Computed values

r2SCAN gives CaNi2In2(010) surface (C2/m) (8.0 Å film) a mean NN distance of 2.541 Å, a slab thickness between the outermost nuclei of 6.180 Å and a closest atom–atom distance of 2.311 Å.
PET-OMAD-S+D3(BJ) (machine-learned potential) gives InAl4PAs4 (Cm) a V/N of 23 Å^3/atom.
PBEsol predicts that a Bi-for-Se substitution (BiSe) (site 3 of 3) in Pb4SnS2Se3 (R3m) (1 in 12) has a substitutional energy of 1.9 eV.
BEEF-vdW gives Ru2CuO6(100) surface (P42/mnm) (4.5 Å film) (remark: doubtful: it includes the strain energy of another functional's geometry) a surface energy γ of 0.9 J m⁻².
HSE12+SOC predicts that RbAlS2(110) surface (Ama2) (13.1 Å film) has a computed VBM–CBM gap of 4.0 eV.
WC gives a Cu-for-Mn substitution (CuMn) (7-fold site) in LaMn3Ge2 (P63/mmc) (16.7% Cu) (remark: doubtful: the result may owe much to the strain of another method's geometry) a DOS near E_F (about ±0.4 eV) of 0.907 states/eV per atom, a spin polarization around the Fermi energy of -26.20 % and a net magnetic moment of the simulation cell (spin only) of 13.04 Bohr magnetons.
PBEsol gives Zr3PtNi2Zn3 (P-62m) (remark: without LO-TO splitting) a highest Γ-point phonon frequency of 236 cm-1.
HSE06 predicts that ordered Hf0.5Ti1.5Ga (Pmc21) has a computed VBM–CBM gap of 0.0 eV.
HSE06 gives Cd3Zn2S3Te2(100) surface (I-4m2) (4.2 Å film) a mean NN distance of 2.432 Å, a slab thickness between the outermost nuclei of 4.894 Å and a closest atom–atom distance of 2.250 Å.
r2SCAN gives Ca4AgCuN2(110) surface (Amm2) (5.7 Å film) a computed VBM–CBM gap of 0.0 eV.
r2SCAN-L gives a neutral Sc interstitial in Y3ScO (Pm-3m) (35-atom cell) a DOS near E_F (about ±0.4 eV) of 1.125 states/eV per atom.
HSE06 gives Sc3Mn2PdGe3(010) surface (Amm2) (11.3 Å film) (remark: not the ground state; doubtful) a WF of 3.5 eV.